At the rev-vdW-DF2//r2SCAN+rVV10 level, the ligand transfer F* + Al(CH3)2(OCH3) → OCH3* + AlF(CH3)2, which hands OCH3 to a top Zn atom (originally bonded to 4 F and 1 O) on fluorinated w-ZnO(10-10) (11.9 F/nm²) (simulation cell with a 1.34 nm² cross-section parallel to the surface) (remark: not checked against measurements; other bonds change too; the surface is metastable, as it has a lower form) shows a net reaction energy including product desorption, relative to the separated reactants of -0.67 eV, a reaction energy to the adsorbed products, referenced to the separated reactants, excluding desorption of -2.04 eV and a desorption energy of the product molecule of 1.37 eV. At the RPBE//r2SCAN+rVV10 level, the reaction Mn(CF3COO)2* → Mn vacancy + Mn(CF3COO)2(g) at a top Mn atom (originally bonded to 5 Cl) on MnCl2(10-14) (1.58 nm² cell) (remark: not checked against measurements) shows a desorption energy (E_des) of the etch product of 0.33 eV. According to r2SCAN + Kubo-Greenwood on PBEsol geometries, randomly distributed Mg_Al substitutional defects in RhAl (rhodium aluminide) in Pm-3m, #221 (25.0 defects per 100 lattice sites, i.e. 50% of the Al sublattice, static lattice, directionally averaged) (remark: the extrapolation to zero broadening is over 20% unsure) has a residual electrical resistivity of 7.6 micro-ohm cm and a specific residual resistivity of the defects ρ_0/c of 0.30 μΩ cm per % of sites. At the DFT (r2SCAN) level, WC (tungsten carbide) in P-6m2, #187 (isostructural with WC, tensile axis [2-1-10], superposed isotropic pressure held at 8 GPa, remaining stresses relaxed, stress and strain with respect to the hydrostatically compressed crystal) shows a volume change at 15% tensile strain of 7.5 %, a volume change at 17.5% tensile strain of 8.6 %, a volume change at 20% tensile strain of 9.6 %, a volume change at 22.5% tensile strain of 10.1 %, a volume change at 25% tensile strain of 10.3 % and a volume change at 27.5% tensile strain of 10.4 %. At the DFT (r2SCAN) level, an O atom (bonded to 2 In, 1 Ga and 1 Zn at 1.85 to 2.39 Å) in amorphous multicomponent oxide with In, Ga and Zn cations in a mole ratio of 4:1:1 (defect-free, melt-quenched sample 5) (remark: such values missed their lab check; a learned potential made the glass) shows a NQCC C_Q for ¹⁷O of 3.95 MHz and an asymmetry parameter of the nuclear quadrupole interaction of 0.51. According to PBEsol ΔSCF on r2SCAN+rVV10 geometries, a Si atom (in C10H28GeO2SbSi2; bonded to 3 C and Sb; one of 2 alike) of the adsorbed product of the step O-Ge(OEt)3* + Sb(SiMe3)3 → O-Ge(OEt)2(Sb(SiMe3)2)* + SiMe3(OEt) (earlier: Ge(OEt)4 binds at O-H and loses OEt as EtOH) on α-cristobalite SiO2(101) slab with single (Q3) silanols at a coverage of 4.9 nm⁻² (coverage 0.61 × 10¹⁴ cm⁻²) (remark: its lab check passed, but had no case like this; the product may have lower forms; less sure, as electrons probably drifted into a level that the hole pulls down) has a binding energy E_b of the silicon 2p3/2 level with respect to the vacuum level of the surface without adsorbates (calibrated to one measured line) of 105.89 eV and a Si 2p3/2 chemical shift referenced to the substrate's own Si 2p3/2 line of -2.51 eV. At the DD-r2SCAN level, a V_Zn-V_Zn pair in ZnSe (zinc(II) selenide) (lowest-energy configuration for each charge state) (remark: not checked against measurements) shows a lowest principal value of the force dipole tensor at defect charge q = -2, Fermi level at the top of the valence band (positive when it dilates the crystal) of -10.8 eV, an elastic dipole tensor, middle principal component, q = -2, E_F at VBM, positive if the defect expands the lattice of -3.9 eV and a largest principal elastic dipole component, q = -2, Fermi level referenced to and set at the VBM (positive sign for lattice dilation) of -2.8 eV. According to r2SCAN-D4/SMD//B3LYP-D4, the aqueous cleavage of the Zr-N bond of Zr(OH)3-NHZr(OH)3 (a cluster model of the oxidised surface of a nitride of Zr) by H3PO4 (3 further explicit waters, etchant at 1 mol/L, a path on which the metal first binds the new group) (remark: this method missed its lab check; the change with temperature is unreliable; the metal has fewer neighbors than in many solids, so may react far more easily than its film; the metal may hold too few waters; ωB97M-V's barriers on metals are below measured ones; forms with a further bridge, which can be much lower, were left out) has a common logarithm of the transition-state theory (TST) rate per bond per second in 1 molar etchant at 80 °C of 4.2 and a common logarithm of the transition-state theory (TST) rate per bond per second in 1 molar etchant at 160 °C of 5.9. According to hybrid DFT (HSE06), C on O's site next to Mg on Hf's site in HfO2 in Pca21 (charge +1, spin 1/2, on the O site with 3 Hf at a mean 2.10 Å, about C1 symmetry, nucleus: O with 4 Hf at 2.09 to 2.29 Å, 2.59 Å from the atom with the most spin) (remark: the electron may be partly the host's own) has a smallest-magnitude principal value of the ¹⁷O hyperfine tensor of -6.02 MHz, a ¹⁷O A-tensor eigenvalue of intermediate magnitude of -6.10 MHz, an oxygen-17 hyperfine interaction tensor eigenvalue farthest from zero of -16.1 MHz and a core spin-polarisation contribution to A_iso(¹⁷O) of 2.21 MHz. At the ωB97M-V//r2SCAN+rVV10 level, the ligand transfer O* + PF5 → O-PF4* + F*, which hands F to a top Mo atom (originally bonded to 6 O) on MoO3(010) (α phase, bare surface) (simulation cell with a 1.29 nm² cross-section parallel to the surface) (remark: not checked against measurements; the ligand ends on another atom; the slab may be too thin) shows a reaction energy from the separated reactants to the product of 0.61 eV. At the r2SCAN+rVV10 level, the band of the scissor of SiH2 bonded to N and O (one mode per cell) at the reacting site before the step O-H* + O-SiH2(NHtBu)* → (O)2SiH2* + tBuNH2 (earlier: SiH2(NHtBu)2 binds at O-H and loses NHtBu as tBuNH2) on a-InGaZnO4 surface at a coverage of 6.9 OH/nm² (cell covering 1.2 square nanometres) (remark: not checked against measurements; one small patch, and a learned potential made the glass) shows an IR intensity per cell with the field normal to the surface of 0.1 km/mol. At the one-shot HSE06 on r2SCAN+rVV10 orbitals and geometries level, an unsupported 6-cation-layer (100) slab cleaved from ferroelectric o-Hf0.5Zr0.5O2 (Pca21) (polarization parallel to c, Hf–Zr alternating plane stacking, 1 by 2 cell, uncovered surfaces, 1 Zn for Hf with 1 O vacancy per 51 Å² of cell area, dopants mid-slab) (remark: not checked against measurements; the doped film is only metastable; the k-mesh can miss a band edge) shows a surface ionization energy, face with the higher undoped-film vacuum level of 8.37 eV, an I_P at the lower-vacuum-level face (pre-doping) of 8.11 eV, an EA on the side with the higher vacuum level before dopant incorporation of 3.32 eV, an electron affinity at the face with the lower vacuum level before doping of 3.06 eV and a theoretical energy gap (counting any surface states) of 5.05 eV. According to HSE06 ΔSCF, an In atom (bonded to 5 O at 2.00 to 2.23 Å; 2.8 Å from the defect's centre; 1.6 Å into the amorphous InGa3Zn2O8 from the interface) at an O vacancy with added 2 H (charge +4; 0.4 Å into the amorphous Al2O3 from the interface) in a stack of amorphous Al2O3 on amorphous InGa3Zn2O8 (remark: atoms' shifts narrowly missed their lab check; one small model of the interface; includes a wider rearrangement of the stack; an unsure alignment; the passivant doesn't stay bonded at the defect) has a ΔE_B(In 3d) relative to the same atom in the defect-free system of 1.31 eV. At the rev-vdW-DF2//r2SCAN+rVV10 level, the reaction Ga* + 3 F* + 2 SiI4(g) → GaFI2(g) + 2 SiFI3(g) at the added Ga atom (originally bonded to 6 F) on GaF3(01-12) carrying one additional GaF3 formula unit (simulation cell with a 2.01 nm² cross-section parallel to the surface) (remark: r2SCAN+rVV10 missed its lab check on which materials etch) shows a ΔE_overall per atom removed of -0.03 eV. At the r2SCAN+rVV10 level, initially bare rutile TiO2(110), after replacing 5.2 O per nm² by S (simulation cell with a 1.15 nm² cross-section parallel to the surface) (remark: sensitive to the slab's thickness) shows a valence band edge of the top half of the slab, referenced to the vacuum level of -6.97 eV and a CBM of the slab's upper half vs. vacuum of -5.61 eV. According to G0W0@ωB97X-D3(BJ)//ωB97X-D3(BJ), gaseous AsCl (name: arsenic monochloride) (remark: not checked against measurements) has a binding energy of occupied level 1, counted from the highest, with levels of like energy grouped of 9.2 eV, a binding energy of occupied level 2, counted from the highest, with levels of like energy grouped of 12.3 eV, a binding energy of occupied level 3, counted from the highest, with levels of like energy grouped of 12.6 eV, a binding energy of occupied level 4, counted from the highest, with levels of like energy grouped of 12.9 eV, a binding energy of occupied level 5, counted from the highest, with levels of like energy grouped of 13.3 eV and a binding energy of occupied level 6, counted from the highest, with levels of like energy grouped of 17.8 eV. According to B2GP-PLYP-D3(BJ)//ωB97X-D3(BJ), the gas-phase dissociation W(CO)5(NMe3) → W(CO)5 + NMe3 (remark: not checked against measurements) has a bond dissociation energy (BDE) at 0 K of 1.76 eV. At the DFT (r2SCAN) level, an O atom (bonded to 2 Ga and 1 Zn; 3.62 Å from the defect) at an O vacancy (charge 0; the missing O was bonded to 1 Ga and 3 Zn; nearest metals Ga at 1.4 Å, Zn at 2.0 Å, Zn at 2.4 Å, Zn at 2.5 Å and Ga at 3.4 Å) in amorphous Ga-Zn oxide (Ga:Zn = 1:2) (remark: not checked against measurements; a learned potential made the glass; includes a lasting rearrangement of the glass; with the core hole its sign may differ) shows an initial-state chemical shift of the O 1s binding energy from its mean in the defect-free film of 0.03 eV and an initial-state O 1s core-level binding energy shift relative to the same atom in the defect-free structure of -0.08 eV. At the r2SCAN-D4//ωB97X-D3(BJ) level, the gas-phase protolysis MoH2Cp2 + CH3CH(CH3)OH → MoH(CH3CH(CH3)O)Cp2 + H2 (remark: the same calculation in ωB97M-V missed its lab check on transition metals' reaction enthalpies) shows a ΔH_rxn at 298 K of 14.6 kJ mol⁻¹. At the optB86b-vdW on r2SCAN geometries level, potassium diffusion via vacancies in NbSi2 (niobium disilicide) in P6_222, #180 (Si-site substitutional–vacancy pair, vacancy also on the Si site) (remark: the same calculation in r2SCAN missed its lab check) shows an E_a for diffusion at constant c_v of 0.29 eV. At the rev-vdW-DF2 level, the elementary step Ir(1,3-cyclohexadiene)* + O* → Ir(cyclo[CH2CHCHCHCHCH])* + OH* over Ir(100) (chd: 1,3-cyclohexadiene) (remark: this method puts whole depositions too far uphill) shows a reaction energy at infinite separation of the adsorbed species of -0.44 eV. According to DFT (r2SCAN), an In atom (with a share of the trapped electrons; neighbours O at 2.14, 2.22, 2.22 and 2.29 Å; nearest metal In at 3.04 Å; 1.91 Å from the defect) at an O vacancy (charge 0; the missing O was bonded to 4 In; nearest metals In at 1.9 Å, In at 2.0 Å, In at 2.4 Å, In at 2.5 Å and In at 3.6 Å) in In2O3 in the amorphous state (remark: a learned potential made the glass; it may ionize in a larger cell) has a s-electron gain inside the atomic sphere vs. the same atom with no defect of 0.16. At the ωB97X-D3(BJ) level, the reactant complex (RC) of the protolysis ScCl2I(g) + HI(g) → ScClI2(g) + HCl(g) (multiplicity: singlet) shows an entropy difference ΔS vs. free reactants (298 K, 1 bar) of -131.6 J/(mol K) and an overall charge on the first reactant's atoms by Hirshfeld (stockholder) partitioning of -0.31 e. At the ωB97X-D3(BJ) level, the Sn(CH3)2Cl2 + HCl → Sn(CH3)Cl3 + CH4 TS (protolysis, gas phase) (reaction path with spin multiplicity 1) shows a breaking tin–carbon bond distance of 2.29 Å, a Sn–C Mayer BO (bond being broken) of 0.68, a breaking hydrogen–chlorine bond distance of 1.63 Å, a H–Cl Mayer BO (bond being broken) of 0.42, a r_Sn–Cl (forming bond) of 2.75 Å and a Mayer bond order of the developing tin–chlorine bond of 0.44. At the DD-PBE0 on HSE06 geometries level, a V_N-Si_Al pair in AlN (aluminum nitride) (charge -1, spin 1/2, about Cs symmetry, nucleus: N with 4 Al at 1.88 to 2.00 Å, 2.0 Å from the atom with the most spin, mean of 2 alike) shows an a_iso(¹⁴N) of 18.1 MHz, a ¹⁴N anisotropic hyperfine constant b (A∥ = a + 2b) of 1.38 MHz, a ¹⁴N nuclear quadrupole coupling constant of 0.51 MHz and a local spin population from Voronoi analysis of 0.035 electrons. According to r2SCAN ΔSCF on r2SCAN+rVV10 geometries, a Si atom (in C4H10NSi; bonded to N and 2 C, and to 2 Ti of the surface) of reacted SiMe2(NMe2)2 (split into C4H10NSi (on Ti), 2 × H (on Ti) and C2H6N (on Ti)) on bare Ti(0001) (coverage 0.84 per nm²) (remark: not checked against measurements; other products may be lower) has a core-level Si 2p3/2 binding-energy shift (relative to Si bonded to 2 N and 2 C in gaseous SiMe2(NMe2)2, after adding the adsorbate-free surface's work function) of -1.23 eV, an initial-state part of the Si 2p3/2 shift (relative to Si bonded to 2 N and 2 C in gaseous SiMe2(NMe2)2, after adding the adsorbate-free surface's work function) of 1.71 eV and a final-state (screening) part of the Si 2p3/2 shift (relative to Si bonded to 2 N and 2 C in gaseous SiMe2(NMe2)2, after adding the adsorbate-free surface's work function) of -2.94 eV. At the r2SCAN+rVV10 level, polar o-HfO2 with 6.25% of the cations replaced by Sc and 1.56% of the O sites left vacant as compensation (ε_xx = ε_yy = +2% referred to the polar phase's (111) plane, this phase's own lowest-energy orientation, one SQS realization, Hf30Sc2O63) shows an average Bader charge of Sc of 2.12 e, an average Bader charge of Hf of 2.73 e and an average Bader charge of O of -1.37 e. At the PBE0-D3(BJ)//ωB97X-D3(BJ) level, the gas-phase reaction MoCl4 + CH3CH2OH → Mo(CH3CH2O)Cl3 + HCl (remark: the same calculation in ωB97M-V missed its lab check on transition metals' reaction enthalpies) shows a ΔH_rxn at 298 K of 11.3 kJ mol⁻¹. According to RPBE//r2SCAN+rVV10, the removal of one surface atom as Ta(g) on Cl adsorbed on clean Ta(110), coverage 4.3 nm⁻² (simulation cell with a 0.92 nm² cross-section parallel to the surface) (remark: not checked against measurements; an upper bound) has a removal energy at the easiest site found, with any ligands taken from the surface of 8.38 eV. According to HSE06 on r2SCAN geometries, an O atom (bonded to 3 In and 1 Zn at 2.03 to 2.27 Å) in amorphous multicomponent oxide with In, Ga and Zn cations in a mole ratio of 3:2:1 (defect-free, melt-quenched sample 8) (remark: such values missed their lab check; a learned potential made the glass) has a NQCC C_Q for ¹⁷O of 2.69 MHz. At the DFT (r2SCAN) level, He bound to the Al vacancy in TiAlN2 in I4_1/amd, #141 (He with 6 N and 4 Al neighbours, one Ti moved onto an Al site) (remark: not checked against measurements; the lone vacancy reconstructs, with one Ti atom moved from its own site to a site of Al) shows an interstitial He–vacancy binding energy without zero-point correction (positive = attractive) of 3.98 eV and an E_b of interstitial He to the vacancy (with ZPE, E_b > 0 for attraction) of 4.03 eV. According to r2SCAN+rVV10, the band of the N-H stretch of weakly hydrogen-bonded NH bonded to three Ti (4 modes per cell) at the reacting site after the step N-H* + MoO2Cl2 → N-MoO2Cl* + HCl on NH-terminated TiN(111), with NH occupying all the next-layer N sites (cell covering 0.9 square nanometres) (remark: not checked against measurements; an idealized termination; the product may have lower forms) has an IR intensity per cell with the field normal to the surface of 55 km/mol.